Q: What does DFT-r2SCAN give for orthorhombic Rh6AgIn5 in Cmmm?
A: The E_form is -0.44 eV atom⁻¹.

Task: estimate the DFT-r2SCAN result for trigonal Ca2MgO3 in P-3m1.
Answer: E_form -3.06 eV atom⁻¹

Task: estimate the r2SCAN+rVV10 result for monoclinic Hg2CdTe2S in Cc.
Answer: E_form -0.31 eV atom⁻¹

Q: What does DFT-r2SCAN give for tetragonal Ca4CdO5 in I4/m?
A: The E_form is -2.84 eV atom⁻¹.

Q: What does r2SCAN+rVV10 give for hexagonal AgScO2 in P6_3/mmc?
A: The E_form is -2.53 eV atom⁻¹.

Task: estimate the DFT-r2SCAN result for rhombohedral FeRh36Sn23 in R3.
Answer: E_form -0.33 eV atom⁻¹

Q: What does DFT-PBEsol give for monoclinic ScZr5N4 in C2/m?
A: The E_form is -1.59 eV atom⁻¹.

Task: estimate the r2SCAN+rVV10 result for orthorhombic LiNi2Cu3 in Pmma.
Answer: E_form 0.04 eV atom⁻¹

Task: estimate the r2SCAN+rVV10 result for rhombohedral CoGa4 in R-3m.
Answer: E_form -0.07 eV atom⁻¹

Q: What does DFT-r2SCAN give for hexagonal V36Rh17GeC18 in P-6m2?
A: The E_form is -0.55 eV atom⁻¹.

Q: What does DFT-r2SCAN give for alpha-Zn2SiO4?
A: The E_form is -2.26 eV atom⁻¹.
As measured, it has a formation enthalpy of -1636.7 kJ/mol (298 K).

Task: estimate the DFT-r2SCAN result for Y3InN in Pm-3m.
Answer: E_form -1.18 eV atom⁻¹

Q: What does r2SCAN+rVV10 give for monoclinic ZrFe2P12 in C2/c?
A: The E_form is -0.46 eV atom⁻¹.

Task: estimate the DFT-r2SCAN result for tetragonal Ce2MgCu2 in P4/mbm.
Answer: E_form -0.12 eV atom⁻¹

Q: What does DFT-r2SCAN give for monoclinic Sc2ZrN3 in C2/m?
A: The E_form is -2.15 eV atom⁻¹.

Task: estimate the DFT-r2SCAN result for La5B4N9 in Pbcm.
Answer: E_form -1.57 eV atom⁻¹

Task: estimate the DFT-r2SCAN result for triclinic Ge15VTe8Se8 in P1.
Answer: E_form -0.12 eV atom⁻¹

Task: estimate the r2SCAN+rVV10 result for sederholmite (NiSe).
Answer: E_form -0.36 eV atom⁻¹
Measurements on NiSe (phase not stated) find a formation enthalpy of -74.9 kJ/mol (298 K).

Q: What does DFT-r2SCAN give for Ho3CoSi2 in Pnma?
A: The E_form is -0.70 eV atom⁻¹.

Task: estimate the DFT-r2SCAN result for orthorhombic HfTiN in Imma.
Answer: E_form -1.40 eV atom⁻¹

Q: What does r2SCAN+rVV10 give for orthorhombic InSbSe3 in Cmc2_1?
A: The E_form is -0.45 eV atom⁻¹.

Q: What does DFT-r2SCAN give for Sc2Co3Ru in P63/mmc?
A: The E_form is -0.32 eV atom⁻¹.

Task: estimate the r2SCAN+rVV10 result for tetragonal LiPmSb2 in P4/nmm.
Answer: E_form -1.00 eV atom⁻¹

Q: What does r2SCAN+rVV10 give for Na2ZnGeS4 in I-4?
A: The E_form is -0.98 eV atom⁻¹.

Q: What does r2SCAN+rVV10 give for triclinic Hg8Zn3TiTe12 in P1?
A: The E_form is -0.27 eV atom⁻¹.

Q: What does DFT-r2SCAN give for tetragonal SmPd2Ga2 in I4/mmm?
A: The E_form is -0.83 eV atom⁻¹.

Q: What does DFT-r2SCAN give for orthorhombic ScB3O6 in Ibam?
A: The E_form is -2.85 eV atom⁻¹.

Task: estimate the DFT-r2SCAN result for triclinic AgSi29N40 in P1.
Answer: E_form -1.13 eV atom⁻¹

Q: What does DFT-r2SCAN give for rhombohedral Ca3Ir2O9 in R-3c?
A: The E_form is -1.75 eV atom⁻¹.

Q: What does DFT-r2SCAN give for orthorhombic CuZnPdO4 in Imma?
A: The E_form is -0.84 eV atom⁻¹.

Task: estimate the r2SCAN+rVV10 result for orthorhombic Sr4NiZn3 in Pmm2.
Answer: E_form -0.13 eV atom⁻¹

Task: estimate the DFT-r2SCAN result for orthorhombic LaSI in Pbca.
Answer: E_form -2.21 eV atom⁻¹